Computed values

According to HSE06 hybrid DFT, the (110) surface of Nb5Mo [P4/mmm] (9.2 Å film) has a work function of 4.60 eV.